Simulation summary

[DFT-PBEsol] tetragonal Ni3RuLa2Si4 (P-4m2), Fe substituting for Ru (Fe_Ru), site fraction 1/4: average DOS within approximately ±0.4 eV of the Fermi level = 0.536 states/eV per atom